DFT results

With DFT (PBEsol), we obtain for Fe7Pt in Pmmm, #47 a volume of 12 Å³ per atom.
Calculations on CeFeC2 in Cc, #9 with PET-OMat-S (machine-learned potential) yield a volume of 13 Å³ per atom.